First-principles data

GaSiO3 (P-31m) | r2SCAN | mean electron effective mass 0.41 electron masses
ZnSr₂As₂ (P3m1) | TASK (remark: doubtful: the gap is so narrow that the bands may be inverted) | mean electron effective mass 0.08 electron masses
ZnVBr₄ (C2/m) | HSE06+D3(BJ) (remark: not the ground state) | mean electron effective mass 0.56 electron masses
Ga₂La₂TeSe₃ (Pm) | PBEsol (remark: doubtful: the gap is so narrow that the bands may be inverted) | mean electron effective mass 0.44 electron masses
Al₂Na₂OSe₃ (C2) | HLE16 | mean electron effective mass 0.40 electron masses
RuTiLiSb (F-43m) | PBEsol | mean electron effective mass 0.83 electron masses
CaGeTe₂ (R-3m) | PBEsol | mean electron effective mass 0.19 electron masses
PdGeF₆ (R-3m) | HSE06 | mean electron effective mass 1.24 electron masses
ZnCaO₂ (P3₁21) | HISS | mean electron effective mass 0.42 electron masses
PbFrF₃ (R3c) | PBEsol | mean electron effective mass 0.75 electron masses
CsCu3SSe (P3m1) | MS0 (remark: doubtful) | mean electron effective mass 0.54 electron masses
InCd₂NaSe₄ (I-42m) | HLE16 | mean electron effective mass 0.27 electron masses
SnTaNbO6 (Cm) | OFR2 | mean electron effective mass 0.98 electron masses
GaScSe₂O₆F₂ (Pm) | PBEsol | mean electron effective mass 0.75 electron masses
VSr₃PO₈ (R3m) | PBEsol (remark: doubtful) | mean electron effective mass 5.43 electron masses
In₅P₄As (Imm2) | LDA | mean electron effective mass 0.03 electron masses